formula; symmetry; case; method; remark; defect formation enthalpy ΔHf [eV]
ordered Sn0.125Ge0.125Si0.75; P-42m; Si_Ge^{×} center, relative to the pure elements, supercell of 32 atoms; PBE; -; -0.02
H12CrN4Cl2I; C2/m; V_Cl^{×} center, relative to the pure elements, supercell of 40 atoms; SevenNet-l3i5 (machine-learned potential); doubtful: it relaxed to a cell whose proportions differ from the given one's by over 8%; 2.22